Simulation summary

| crystal | space group | case | theory | result |
|---|---|---|---|---|
| YCoBN | P4/nmm | - | r2SCAN | density of states within about 0.2 eV of the Fermi energy 0.245 states/eV per atom |
| Mn2AlSi | P4/mmm | - | PBEsol+DMFT | largest long-lived d-shell local moment in the paramagnetic state 0.980 μ_B; largest equal-time local magnetic moment of any d shell 2.093 μ_B; quasiparticle mass enhancement 1/Z 2.169 |
| HfTi2Rh3Ni2B | Amm2 | - | MACE-MPA-0 (machine-learned potential) | bulk elastic modulus 187 GPa |
| MoVS2Se2 | P3m1 | at 2 GPa | LDA | net spin moment 0.07 μB/atom |